DFT results

Compound & Space group & Case & Functional & Half the trace of the surface stress tensor (tensile positive) [N/m] \\
\hline
orthorhombic CuLa2Pt(010) surface & Pmc21, no. 26 & LaCu termination above LaPt & r2SCAN meta-GGA & 0.4 \\
cubic SnV3(111) surface & Pm-3n, no. 223 & half a plane of V termination above Sn & r2SCAN meta-GGA & 1.4 \\
monoclinic Nb2Te3(100) surface & C2/m, no. 12 & Te termination above 2 Te & r²SCAN+rVV10 & 1.1 \\
trigonal CaP2Zn2(10-11) surface & P-3m1, no. 164 & Zn termination above P & r2SCAN meta-GGA & 0.5 \\
Mg5TiZn6 & Cmmm & (100) surface, ending in Mg5TiZn6 over Mg5TiZn6 & r2SCAN meta-GGA & 1.7 \\
Zr9Mo4B & P63/mmc & (0001) surface, ending in half a plane of Mo over 3 Zr & r2SCAN meta-GGA & 2.6 \\
SrPtGe3 & I4mm & (100) surface, ending in SrPtGe3 over SrPtGe3 & r2SCAN meta-GGA & 1.7 \\
La3MoN5 & I4/mcm & (100) surface, ending in La over 2 N & r2SCAN meta-GGA & 1.2 \\